{"formula": "MoP", "sg": "P-6m2", "case": "freestanding 0.8 nm (0001) film, 5 atomic layers, Mo-terminated on both sides, ordered O adlayer of 5.5 atoms/nm² on the top surface", "xc": "PBEsol on rescaled r2SCAN geometries", "remark": "not checked against measurements", "adsorption energy per O atom (against ½ O2, negative if bound, without zero-point energy) [eV]": -4.42}
{"formula": "Ta", "sg": "Im-3m", "case": "freestanding 0.7 nm (110) film, 3 atomic layers thick, top surface covered by an ordered oxygen overlayer at 6.5 atoms nm⁻²", "xc": "RPBE on rescaled r2SCAN geometries", "remark": "not checked against measurements", "adsorption energy per O atom (against ½ O2, negative if bound, without zero-point energy) [eV]": -4.52}
{"formula": "TiSi2", "sg": "Fddd", "case": "freestanding 1.7 nm (001) film, cell axes a, b, c in order of increasing length, atomic layers: 8, adsorbate: ordered atomic O on the top side, areal density: 5.1 atoms/nm²", "xc": "RPBE on rescaled r2SCAN geometries", "remark": "not checked against measurements", "adsorption energy per O atom (against ½ O2, negative if bound, without zero-point energy) [eV]": -3.15}
{"formula": "NiAl", "sg": "Pm-3m", "case": "freestanding 1.21 nm (110) film, 6 atomic layers thick, top surface covered by an ordered oxygen overlayer at 8.6 atoms nm⁻²", "xc": "r²SCAN", "remark": "not checked against measurements", "adsorption energy per O atom (against ½ O2, negative if bound, without zero-point energy) [eV]": -3.66}
{"formula": "RhAl", "sg": "Pm-3m", "case": "freestanding 1.05 nm (110) film, 5 atomic layers thick, top surface covered by an ordered oxygen overlayer at 8 atoms nm⁻²", "xc": "PBEsol on rescaled r2SCAN geometries", "remark": "not checked against measurements", "adsorption energy per O atom (against ½ O2, negative if bound, without zero-point energy) [eV]": -3.05}
{"formula": "Al", "sg": "Fm-3m", "case": "freestanding 1.15 nm (111) film, 5 atomic layers thick, top surface covered by an ordered oxygen overlayer at 7.3 atoms nm⁻²", "xc": "r²SCAN", "remark": "not checked against measurements", "adsorption energy per O atom (against ½ O2, negative if bound, without zero-point energy) [eV]": -4.82}
{"formula": "CoSi2", "sg": "Fm-3m", "case": "freestanding 1.84 nm (111) film, atomic layers: 18, termination: Si on Co (both surfaces), as-cut outer layer spacing: 0.77 Å, adsorbate: O (ordered, top surface), coverage: 8.2 atoms/nm²", "xc": "PBEsol on rescaled r2SCAN geometries", "remark": "not checked against measurements", "adsorption energy per O atom (against ½ O2, negative if bound, without zero-point energy) [eV]": -2.54}
{"formula": "MoSi2", "sg": "I4/mmm", "case": "freestanding 0.78 nm (001) film, atomic layers: 6, termination: Si on Mo (both surfaces), as-cut outer layer spacing: 1.29 Å, adsorbate: O (ordered, top surface), coverage: 9.7 atoms/nm²", "xc": "RPBE on rescaled r2SCAN geometries", "remark": "not checked against measurements; partly reconstructed from the ideal cut", "adsorption energy per O atom (against ½ O2, negative if bound, without zero-point energy) [eV]": -2.66}
{"formula": "CuAl2", "sg": "I4/mcm", "case": "freestanding 0.57 nm (110) film, 5-layer slab, Al-terminated on both sides, outermost Al–Al interlayer spacing 1.35 Å before relaxation, ordered O adlayer on the top surface at 4.9 atoms/nm²", "xc": "PBEsol on rescaled r2SCAN geometries", "remark": "not checked against measurements", "adsorption energy per O atom (against ½ O2, negative if bound, without zero-point energy) [eV]": -4.04}
{"formula": "RuAl", "sg": "Pm-3m", "case": "freestanding 1.9 nm (110) film, 9 atomic layers thick, top surface covered by an ordered oxygen overlayer at 7.9 atoms nm⁻²", "xc": "RPBE on rescaled r2SCAN geometries", "remark": "not checked against measurements", "adsorption energy per O atom (against ½ O2, negative if bound, without zero-point energy) [eV]": -2.81}
{"formula": "Ru", "sg": "P63/mmc", "case": "freestanding 2.99 nm (0001) film, 14 atomic layers thick, top surface covered by an ordered oxygen overlayer at 7.9 atoms nm⁻²", "xc": "RPBE on rescaled r2SCAN geometries", "remark": "not checked against measurements", "adsorption energy per O atom (against ½ O2, negative if bound, without zero-point energy) [eV]": -2.37}
{"formula": "NiSi2", "sg": "Fm-3m", "case": "freestanding 1.24 nm (111) film, atomic layers: 12, termination: Si on Ni (both surfaces), as-cut outer layer spacing: 0.78 Å, adsorbate: O (ordered, top surface), coverage: 8 atoms/nm²", "xc": "PBEsol on rescaled r2SCAN geometries", "remark": "not checked against measurements", "adsorption energy per O atom (against ½ O2, negative if bound, without zero-point energy) [eV]": -2.35}